Calculated properties

r2SCAN meta-GGA gives the (100) PbLaO surface (P4/nmm) a surface energy of 0.7 J/m^2. r2SCAN meta-GGA gives the (010) surface of beta-GaO(OH) a surface energy of 0.7 J/m^2. r2SCAN+rVV10 predicts that the (211) Laves phase CsBi2 surface has a surface energy of 0.4 J/m^2. r2SCAN meta-GGA gives the (110) Ta2Sn surface (I4/mmm) a surface energy of 1.7 J/m^2. r2SCAN meta-GGA gives the (20-1) Y4Ga2O9 surface (P21/c) a surface energy of 1.2 J/m^2. r2SCAN meta-GGA gives the (100) Ba3SrSb2O9 surface (P-1) a surface energy of 1.0 J/m^2. r2SCAN meta-GGA predicts that the (210) surface of Mg3CdS4 (Pmn21) has a surface energy of 0.6 J/m^2. r2SCAN meta-GGA gives the (11-20) surface of ThTiGe3 (P63/mmc) a surface energy of 1.3 J/m^2. r2SCAN meta-GGA predicts that the (101) MgZnSn2As4 surface (I-4) has a surface energy of 0.6 J/m^2. r2SCAN+D4 predicts that the (100) LiBiBr4 surface (C2/m) has a surface energy of 0.1 J/m^2. r2SCAN meta-GGA gives the (01-12) Zr2CoAl3 surface (R-3m) a surface energy of 2.1 J/m^2. r2SCAN meta-GGA gives the (310) Zr5CrSb2 surface (I4/mcm) a surface energy of 1.4 J/m^2.